Calculated properties

crystal; symmetry; case; functional; remark; isotropic ¹¹⁵In hyperfine coupling a [MHz]; axial ¹¹⁵In hyperfine coupling b (A∥ = a + 2b) [MHz]
bixbyite indium sesquioxide; Ia-3, no. 206; Ru_In defect, charge +1, spin 1, on the In site with 6 O at a mean 2.18 Å, about Ci symmetry, nucleus: In with 6 O at 2.11 to 2.22 Å, 3.83 Å from the atom with the most spin, mean of 2 alike; r2SCAN on HSE06 geometries; the isotropic part lacks core polarization; 17.6; 1.30
indium monophosphide; -; Sn_In–V_P center, charge +1, spin 1/2, about Cs symmetry, nucleus: In with 3 P at 2.55 to 2.58 Å, with the most spin, mean of 2 alike; HSE; "this charge is never the stable one; the isotropic part lacks core polarization"; 852; 49.8